r2SCAN gives Ag1 Bi1 Cr2 O8 [I-4, #82] (remark: has imaginary modes; without LO-TO splitting) a highest zone-center phonon of 871 cm-1.